C11b TaNi2 was studied in PBEsol+SOC, where its Tc assuming an effective Coulomb repulsion μ* of 0.10 equals 0.00 K and its Tc assuming an effective Coulomb repulsion μ* of 0.16 equals 0.00 K. LiCaSn (P-6m2) was studied in PBEsol+SOC, where its Tc assuming an effective Coulomb repulsion μ* of 0.10 equals 0.00 K and its Tc assuming an effective Coulomb repulsion μ* of 0.16 equals 0.00 K. Within DFT-r2SCAN, Sr2Pd3P3 (#71) is found to have a Tc assuming an effective Coulomb repulsion μ* of 0.10 of 0.47 K and a Tc assuming an effective Coulomb repulsion μ* of 0.16 of 0.00 K. D024 ZrPd3 (P63/mmc) was studied in DFT-r2SCAN, where its Tc assuming an effective Coulomb repulsion μ* of 0.10 equals 0.00 K and its Tc assuming an effective Coulomb repulsion μ* of 0.16 equals 0.00 K. Within DFT-r2SCAN, KAu5 (P6/mmm) is found to have a Tc assuming an effective Coulomb repulsion μ* of 0.10 of 0.00 K and a Tc assuming an effective Coulomb repulsion μ* of 0.16 of 0.00 K. IrIn2 (#70) was studied in PBEsol+SOC, where its Tc assuming an effective Coulomb repulsion μ* of 0.10 equals 3.0 K and its Tc assuming an effective Coulomb repulsion μ* of 0.16 equals 1.4 K. Sr2IrPt3Al4 (#115) was studied in PBEsol+SOC, where its Tc assuming an effective Coulomb repulsion μ* of 0.10 equals 0.16 K and its Tc assuming an effective Coulomb repulsion μ* of 0.16 equals 0.00 K. Within DFT-r2SCAN, NbPdSi (Pnma) is found to have a Tc assuming an effective Coulomb repulsion μ* of 0.10 of 3.4 K and a Tc assuming an effective Coulomb repulsion μ* of 0.16 of 1.3 K. Within DFT-r2SCAN, MgRh4Zn2Si (#123) is found to have a Tc assuming an effective Coulomb repulsion μ* of 0.10 of 0.00 K and a Tc assuming an effective Coulomb repulsion μ* of 0.16 of 0.00 K. Within DFT-r2SCAN, W2N (#194) is found to have a Tc assuming an effective Coulomb repulsion μ* of 0.10 of 4.8 K and a Tc assuming an effective Coulomb repulsion μ* of 0.16 of 2.1 K. Within PBEsol+SOC, BaAuZn2Ge (#107) is found to have a Tc assuming an effective Coulomb repulsion μ* of 0.10 of 0.59 K and a Tc assuming an effective Coulomb repulsion μ* of 0.16 of 0.11 K. Within DFT-r2SCAN, ScRuGa3 (Pm-3m) is found to have a Tc assuming an effective Coulomb repulsion μ* of 0.10 of 0.00 K and a Tc assuming an effective Coulomb repulsion μ* of 0.16 of 0.00 K. La3Ni2B2N3 (#139) was studied in DFT-r2SCAN, where its Tc assuming an effective Coulomb repulsion μ* of 0.10 equals 2.5 K and its Tc assuming an effective Coulomb repulsion μ* of 0.16 equals 0.64 K. Within PBEsol+SOC, D03 Ta3W is found to have a Tc assuming an effective Coulomb repulsion μ* of 0.10 of 3.4 K and a Tc assuming an effective Coulomb repulsion μ* of 0.16 of 1.4 K. Ca2Ni12P7 (#174) was studied in DFT-r2SCAN, where its Tc assuming an effective Coulomb repulsion μ* of 0.10 equals 2.4 K and its Tc assuming an effective Coulomb repulsion μ* of 0.16 equals 0.75 K. Within DFT-r2SCAN, Zr4C3N (Pm-3m) is found to have a Tc assuming an effective Coulomb repulsion μ* of 0.10 of 1.1 K and a Tc assuming an effective Coulomb repulsion μ* of 0.16 of 0.10 K.